* amorphous SiO2 with 4.1 × 10¹⁴ F atoms/cm², etch step (*O)SiF3 + CH3F(g) → *OCH3 + SiF4(g) (CH3F breaking the last Si-O back bond; once the site has reacted with 2 HF), surface Si with pre-reaction bonds to F of 1.56, 1.57 and 1.57 Å and to O of 1.60 Å, of which the 1.60 Å one breaks, lateral cell area 1.45 nm²: transition-state theory on RPBE//r2SCAN+rVV10 (remark: r2SCAN+rVV10 missed its lab check on barriers; one patch of a glass that a learned potential made; one site of one small amorphous model; the surface is metastable, as it has a lower form) log10 of the rate of crossing the barrier in s⁻¹ (from the gas at 1 Torr, per free site, 25 °C) -57.7, log10 of the rate of crossing the barrier in s⁻¹ (from the gas at 1 Torr, per free site, 250 °C) -32.6, log10 of the rate of crossing the barrier in s⁻¹ (from the gas at 1 Torr, per free site, 600 °C) -19.0, log10 of the rate constant of crossing the barrier in s⁻¹ (from the adsorbed state, 25 °C) -49.9